Computed values

- InGaS2 [R3m, no. 160], 2D sheet, 1 layer: DFT (LDA) formation enthalpy -0.6 eV per atom
- SiGe2N4 [P21/m]: DFT (LDA) formation enthalpy -0.8 eV per atom
- ZrSiC2 [R3m, no. 160]: PET-OMat-S (machine-learned potential) formation enthalpy 0.0 eV per atom
- Ga6Al5InAs3Sb9 [Cm, no. 8]: PET-OMat-S (machine-learned potential) formation enthalpy -0.2 eV per atom
- SnBiSbTe4 [R3m, no. 160]: rev-vdW-DF2 formation enthalpy -0.2 eV per atom
- Ti3Nb2CN4 [Cm]: PET-MAD-S 1.6 (machine-learned potential) formation enthalpy -1.5 eV per atom
- Pb3ZrSn2O9 [Cm]: MACE-MPA-0 (machine-learned potential) formation enthalpy -1.9 eV per atom
- BaSrZr2O6 [I4mm, no. 107]: MACE-MPA-0+D3(BJ) (machine-learned potential) formation enthalpy -3.4 eV per atom